compound	space group	system	method	remark	result	measured
breithauptite (nickel monoantimonide)	-	(10-10) surface plane, 6.8 Å film	DFT-LDA	-	electron work function 4.80 eV	-
(10-10)-oriented Al2NP surface	R-3m, rhombohedral	4.6 Å film	r2SCAN meta-GGA	doubtful: the k-mesh, or the interpolation on it, may be too coarse	near-Fermi-level density of states (DOS, window half-width ≈ 0.2 eV) 0.294 states/eV per atom	-
ordered PdGe0.5Si0.5	Pmn2_1, orthorhombic	-	DFT (PBEsol)	-	near-Fermi-level density of states (DOS, window half-width ≈ 0.2 eV) 0.253 states/eV per atom	-
(010)-oriented ordered Ta0.5Nb0.5P surface	Pc, monoclinic	14.1 Å film	rev-vdW-DF2	doubtful: it includes the strain energy of another functional's geometry	surface energy 2.62 J/m²	-
Ga2BAsSb2	Imm2	(100) surface, 4.0 Å film	PBE+D3(BJ)	doubtful: it includes the strain energy of another functional's geometry	surface energy 0.56 J/m²	-
rock-salt yttrium monoarsenide	Fm-3m, cubic	-	DFT (PBE)	-	cell parameter a 5.826 Å; crystal density 5.502 g cm⁻³; mean nearest-neighbor separation 2.913 Å; minimum nearest-neighbour distance 2.913 Å	a = 5.786 Å (NaCl type), density 5.59 g/cm³ (298 K)
MgSiO3	C2/m	neutral O vacancy (next to 1 Si), 30-atom cell, from the pure elements	SCAN	doubtful: it includes the strain energy of another functional's geometry	defect formation energy 6.43 eV	-
SbI3Cl3F5	P1, triclinic	-	DFT-LDA	-	electron effective mass m* 1.99 m0	-
(110)-oriented zinc-blende aluminium arsenide surface	-	10.0 Å film	HSE06@PBE	-	computed minimum vertical band gap 1.950 eV	bulk AlAs (zincblende, F-43m): smallest direct gap 2.95 eV (300 K)
InGaZnO4 (indium gallium zinc oxide)	R3m, rhombohedral	(11-20) surface plane, 8.2 Å film	DFT (PBEsol)	doubtful: it includes the strain energy of another functional's geometry	surface energy 1.13 J/m²	-
(100)-oriented CoAg2Cu surface	Ama2, orthorhombic	4.3 Å film	DFT (PBEsol)	-	electron work function 4.71 eV	-
Bi3SbSeTe5	Cm, monoclinic	-	r2SCAN+D3(BJ)	-	computed bandgap energy 0.37 eV	-
TiNbC2	R-3m	(10-10) surface, 4.5 Å film	DFT (PBEsol)	-	electron work function 4.19 eV	-
MoW2Sn6	C222, orthorhombic	-	DFT (PBE)	-	G_VRH 68.41 GPa; Young's modulus (Voigt–Reuss–Hill average) 174.3 GPa; largest normal-mode wavenumber at the simulation cell's Brillouin-zone center 205.2 1/cm; MoSn2–WSn2 mixing energy (P6222 endmembers as reference) -2.833 meV atom⁻¹; Poisson's ratio (Voigt–Reuss–Hill average) 0.274; aggregate compressional wave velocity VP 4.489 km s⁻¹	-
YSc2AlN4	Cm, monoclinic	C on the N site (CN) (next to 1 Al, 4 Sc and 1 Y), 1 in 16	LAK	-	computed widest gap in the density of states around EF 0.791 eV; computed energy of the lowest unoccupied state relative to the highest occupied state 0.000 eV	-
TiMoS3Te	P3m1	neutral S vacancy (site 2 of 3), 24-atom cell, from the pure elements	PET-OMat-S (machine-learned potential)	doubtful: it includes the strain energy of another functional's geometry	defect formation energy 1.21 eV	-
(11-20)-oriented CuPt-ordered InP0.5As0.5 surface	R3m, rhombohedral	8.5 Å film	DFT (PBEsol)	-	computed bandgap energy 1.06 eV	-
NiSi	-	(001) film, about 8 Å thick, with Ti for the outermost Ni	PW91	-	near-Fermi-level density of states (DOS, window half-width ≈ 0.2 eV) 0.783 states/eV per atom	-
NaLiTaNbO6	R3, rhombohedral	neutral Na monovacancy (VNa), 40-atom cell, from the pure elements	r2SCAN meta-GGA	doubtful: it includes the strain energy of another functional's geometry	defect formation energy 5.06 eV	-
Mg5ZnO6	P-4m2, tetragonal	-	HSE06@PBE	-	computed bandgap energy 4.03 eV	-
(010)-oriented TiTaAl4 surface	Amm2, orthorhombic	3.9 Å film	DFT (PBE)	-	mean nearest-neighbor separation 2.752 Å; separation of the film's two opposite outermost atomic planes 2.114 Å; minimum nearest-neighbour distance 2.655 Å	-
CoCuSn2	P-3m1	(10-10) surface, 10.3 Å film	DFT (PBE)	-	electron work function 4.21 eV	-
SnNbS4	P3m1, trigonal	-	rev-vdW-DF2	-	cell parameter a 3.523 Å; unit-cell edge length c 11.84 Å	-
(010)-oriented orthorhombic platinum monosilicide surface	Pnma, orthorhombic	5.4 Å film	DFT (PBEsol)	-	electron work function 4.89 eV	PtSi (Pnma): work function 4.97 eV